Calculated properties

| Formula | Space group | Method | Result |
|---|---|---|---|
| Al$_{2}$P$_{4}$S$_{13}$ | P$\bar{1}$ | r2SCAN+rVV10 | electron effective mass at 23° from [1$\bar{1}$1] 1.7 m₀; electron effective mass at 12° from [111] 7.0 m₀; electron effective mass at 13° from [10$\bar{1}$] 13 m₀ |
| PbHg$_{2}$UO$_{6}$ | R$\bar{3}$ | DFT (r2SCAN) | effective mass of electrons along the crystallographic c axis 26 m₀ |
| CaPuCl$_{6}$ | R$\bar{3}$ | r2SCAN+rVV10 | effective mass of electrons along the crystallographic c axis 18 m₀ |
| K$_{2}$SrF$_{6}$ | P$\bar{1}$ | DFT (r2SCAN) | electron effective mass at 3° from [1$\bar{1}$0] 28 m₀ |
| C15H9ClO | P21 | r2SCAN+rVV10 | electron effective mass along a 2.5 m₀; electron effective mass along b 14 m₀ |
| Ba$_{6}$Bi$_{2}$SbN | P2$_{1}$/c | r2SCAN+rVV10 | electron effective mass along b 0.18 m₀; m$_{e}$* at 7° from the (100) plane normal 0.22 m₀; electron effective mass along a direction 7° from [001] 0.32 m₀ |
| Li$_{4}$GeTcO$_{6}$ | C2 | DFT (r2SCAN) | electron effective mass along b 3.4 m₀; electron effective mass at 8° from [10$\bar{1}$] 5.1 m₀; electron effective mass at 8° from [101] 16 m₀ |
| ordered Cs$_{0.5}$K$_{1.5}$TlCl$_{3}$ | C2/m | r2SCAN+rVV10 | electron effective mass along b 0.71 m₀; electron effective mass at 16° from [101] 1.1 m₀; electron effective mass at 26° from [10$\bar{1}$] 2.7 m₀ |
| PbGaNbO$_{5}$ | C2/c | DFT (r2SCAN) | electron effective mass along a direction 4° from [001] 0.70 m₀; electron effective mass along b 3.0 m₀; m$_{e}$* at 4° from the (100) plane normal 4.3 m₀ |
| Cs$_{2}$Rb$_{2}$ZnP$_{2}$ | R$\bar{3}$m | r2SCAN+rVV10 | in-plane electron effective mass m*$_{ab}$ 0.31 m₀; effective mass of electrons along the crystallographic c axis 0.32 m₀ |
| FrMgInF$_{6}$ | Imma | DFT (r2SCAN) | electron effective mass along b 0.54 m₀; electron effective mass along a 0.57 m₀; effective mass of electrons along the crystallographic c axis 0.61 m₀ |
| C$_{4}$H$_{2}$Cl$_{2}$O$_{3}$ | P$\bar{1}$ | r2SCAN+rVV10 | m$_{e}$* at 22° from the (100) plane normal 2.9 m₀; electron effective mass at 6° from [1$\bar{1}$$\bar{1}$] 7.0 m₀; effective electron mass along a direction 17° from [010] 22 m₀ |